Simulation summary

YWN3 (space group R3c, #161) was studied in vdW-DF3-opt1, where its mean atomic volume equals 12.1 Å3/atom.

Within mBEEF, Zr6SnBi2 (space group P-62m, #189) is found to have a formation energy per atom of -0.49 eV atom⁻¹.

Within r2SCAN, Rh2CuGe (space group Fm-3m, #225) is found to have a cell length a of 5.932 angstrom, a crystal density of 10.88 g/cm³ and an average nearest-neighbor distance of 2.569 angstrom.

Within r2SCAN, MoCu (space group Pmma, #51) is found to have a crystal density of 9.732 g/cm³, an average nearest-neighbor distance of 2.600 angstrom, a cell length a of 4.361 angstrom, a b lattice parameter of 2.626 angstrom, a unit-cell edge length c of 4.753 angstrom and an average nearest-neighbor distance at the 12-coordinate Cu site of 2.678 angstrom.

Within rev-vdW-DF2, Al2SnI6 (space group R3) is found to have a mean atomic volume of 40.4 Å3/atom.

Within v2-sregTM, Ti2Fe2RhPdAl2 (space group P-4m2) (remark: doubtful) is found to have an electronic density of states near the Fermi level (within about 0.2 eV) of 0.369 states/eV per atom and a spin polarization around the Fermi energy of 73.76 %.

Within PBEsol, Co2Ni2CuRu2 (space group Pm, #6) is found to have a mean atomic volume of 11.5 Å3/atom.

Al3B3N3SbP2 (space group P31m, #157) (+1.5% biaxial strain parallel to (0001), zero out-of-plane strain) was studied in DD-r2SCANH, where its strong-absorption onset (α = 10 μm⁻¹) equals 3.338 eV, its reflectivity at 589 nm equals 23.93 %, its n(589 nm) equals 2.915, its extinction coefficient κ (λ = 589 nm) equals 0.044, its n(193 nm) equals 2.490 and its extinction coefficient κ (λ = 193 nm) equals 1.702.

Ni3Se (space group Cmcm, #63) was studied in r2SCAN (remark: doubtful: it relaxed to a cell whose proportions differ from the given one's by over 8%), where its mean atomic volume equals 12.4 Å3/atom.

Within PBEsol, MgNi8 (space group I4/mmm, #139) is found to have a net magnetic moment μ of 0.42 μ_B/atom.

PbBi2Te2Se2 (space group P2/m, #10) (-3% [100] uniaxial strain) was studied in LDA, where its computed energy band gap equals 0.24 eV.

SrAg2IrF8 (space group P2/m, #10) (constrained to the BaAg2IrF8 lattice) was studied in r2SCAN, where its electronic density of states near the Fermi level (within about 0.4 eV) equals 0.370 states/eV per atom, its spin polarization around the Fermi energy equals -55.15 % and its largest single-site spin moment (m_max) equals 0.591 μB.

Within r2SCAN+rVV10, Cs2SiS3 (space group C2/m, #12) is found to have a computed minimum direct band gap of 3.391 eV.

Within r2SCAN, In6BP2Sb5 (space group R3m, #160) is found to have a crystal density of 5.320 g/cm³, an average nearest-neighbor distance of 2.610 angstrom, a cell length a of 4.425 angstrom, a unit-cell edge length c of 75.69 angstrom and an average nearest-neighbor distance at the 4-coordinate B site of 2.436 angstrom.

rock salt LuBi (space group Fm-3m, #225) (-1.5% [001] uniaxial strain) was studied in rev-vdW-DF2, where its electronic density of states near the Fermi level (within about 0.2 eV) equals 0.149 states/eV per atom, its elastic strain energy equals 2.990 meV/atom and its tension-positive uniaxial stress equals -2.238 GPa.

Cu4ScInAl2S4Se4 (space group C2) (+2% biaxial strain in the (100) plane, other dimensions held) was studied in HSE06, where its computed minimum direct band gap equals 2.013 eV.

Within MS0, Pb3Sn3S4Se2 (space group P3m1, #156) (remark: doubtful: the gap is so narrow that the bands may be inverted) is found to have a CBM effective mass of 0.31 m0.

Ca2LuRuO6 (space group P4/mmm) was studied in r2SCAN, where its crystal density equals 5.632 g/cm³, its average nearest-neighbor distance equals 2.141 angstrom, its cell length a equals 4.073 angstrom, its unit-cell edge length c equals 8.038 angstrom and its average nearest-neighbor distance at the 12-coordinate Ca site equals 2.870 angstrom.

MgTi3Pt4 (space group R-3m) was studied in SevenNet-0 (machine-learned potential) (remark: without LO-TO splitting), where its highest phonon wavenumber at q = 0 (without LO–TO splitting) equals 243 cm-1.

Within WC, PbSbSe2I (space group C2/m) is found to have a computed energy band gap of 0.71 eV.

Ge4SeTe3 (space group Pm, #6) (+1.6% [100] uniaxial strain) was studied in r2SCAN+rVV10, where its cell length a equals 4.383 angstrom, its b lattice parameter equals 4.094 angstrom, its unit-cell edge length c equals 12.01 angstrom, its crystal density equals 5.802 g/cm³, its average nearest-neighbor distance equals 2.710 angstrom and its min. Te–1NN distance equals 2.758 angstrom.

Within GW (G0W0@PBE), InGa2Al3N6 (space group P3m1, #156) (-2.25% biaxial strain parallel to (0001)) is found to have a computed minimum direct band gap of 2.128 eV.

Within MS1, Pb3SnSe2Te2 (space group P4/mmm, #123) (+0.75% [110] uniaxial strain) is found to have a mean atomic volume of 31.4 Å3/atom.

h-W2N3 (at 3 GPa) was studied in r2SCAN+D3(BJ), where its mean atomic volume equals 10.8 Å3/atom.